Simulation summary

KLaZr2O6 (Pmma) was studied in vdW-DF-C09, where its computed lowest direct bandgap equals 3.326 eV.
LiGaSSe (P3m1) (-1% (0001) biaxial strain) was studied in r2SCAN+rVV10, where its density of states within about 0.2 eV of the Fermi energy equals 0.182 states/eV per atom.